Simulation summary

zinc-blende carborundum, interstitial Ni atom
functional: HSE06
remark: further charges may be stable
free-to-bound emission linewidth at 300 K (electron capture in charge state +1): 0.42 eV

Ti3O3N2 [Cmcm], interstitial N
functional: r2SCAN with HSE06 band edges
remark: further charges may be stable
luminescence band width at 300 K for capture of a hole by the defect with charge -1: 0.57 eV

ordered Ga0.25Al0.75P [P-43m, cubic], vanadium incorporated on the Ga sublattice
functional: HSE06
luminescence band width at 300 K for capture of a hole by the defect with charge -1: 0.26 eV

Ca2 O4 Zr1 [Pbam, orthorhombic], Al incorporated on the Zr sublattice
functional: r2SCAN with HSE06 band edges
free-to-bound emission linewidth at 300 K (electron capture in charge state 0): 0.76 eV

Cu2ZnIn2S5 [Cm], Cr on Zn's site
functional: r2SCAN with HSE06 band edges
free-to-bound emission linewidth at 300 K (electron capture in charge state +1): 0.22 eV

alpha-aluminum(III) oxide [R-3c, rhombohedral], H incorporated on the O sublattice
functional: r2SCAN with HSE06 band edges
remark: further charges may be stable
luminescence band width at 300 K for capture of a hole by the defect with charge 0: 1.12 eV

diopside (CaMgSi2O6) [C2/c], Mg vacancy
functional: r2SCAN with HSE06 band edges
remark: further charges may be stable
free-to-bound emission linewidth at 300 K (electron capture in charge state -1): 0.83 eV

Al2 Ga3 P3 S3 [Pmm2, orthorhombic], Si incorporated on the Ga sublattice, crystallographic site 1a located at 0, 0, 0
functional: r2SCAN with HSE06 band edges
remark: further charges may be stable
luminescence band width at 300 K for capture of a hole by the defect with charge -1: 0.60 eV